Computed values

Formula, Symmetry, Method, Remark, Result
orthorhombic MgYNO, Pmc2_1, HSE06, doubtful, hole effective mass (harmonic mean over directions) 0.550 m_e
trigonal MgZn5O6, P31m, PBEsol, -, hole effective mass (harmonic mean over directions) 0.595 m_e; VRH shear modulus G 40.91 GPa; Hill Young's modulus E_H 111.8 GPa; single-crystal elastic constant C11 198.9 GPa; single-crystal elastic constant C12 119.2 GPa
In2Ga2AsSbP2, Pm, HISS, -, hole effective mass (harmonic mean over directions) 0.191 m_e; energy relative to the composition-weighted average of In2Ga2AsSb3 and In2Ga2AsP3 in their Pm forms 10.69 meV per atom
KMgAuSe2, P2/c, r²SCAN+D3(BJ), doubtful, hole effective mass (harmonic mean over directions) 0.894 m_e
monoclinic InAl4BiSb4, Cm, r2SCAN, -, hole effective mass (harmonic mean over directions) 0.158 m_e
monoclinic Ba3SrCd2Sb4, Cm, PBEsol, -, hole effective mass (harmonic mean over directions) 0.215 m_e; VRH shear modulus G 18.33 GPa; Hill Young's modulus E_H 46.40 GPa; maximum zone-centre vibrational frequency of the computational cell 145.0 cm⁻¹; energy relative to the composition-weighted average of Ba2CdSb2 and Sr2CdSb2 in their Cmc21 forms -8.576 meV per atom; ν_VRH 0.266
monoclinic HgMg3Te3Se, Pm, r2SCAN, -, hole effective mass (harmonic mean over directions) 0.306 m_e; maximum zone-centre vibrational frequency of the computational cell 292.1 cm⁻¹; energy relative to the composition-weighted average of HgMg3Te4 and HgMg3Se4 in their Amm2 forms 15.74 meV per atom
triclinic MgGa2Se2STe, P1, PBEsol, doubtful, hole effective mass (harmonic mean over directions) 0.404 m_e
monoclinic Li2MgThTe4, P2/m, PBEsol, doubtful, hole effective mass (harmonic mean over directions) 0.524 m_e
tetragonal In4AlP4As, I-4m2, r2SCAN, -, hole effective mass (harmonic mean over directions) 0.199 m_e
triclinic CuInSiTe3Se, P1, r2SCAN, -, hole effective mass (harmonic mean over directions) 0.281 m_e
AlAsO4, Cmmm, OFR2, -, hole effective mass (harmonic mean over directions) 1.266 m_e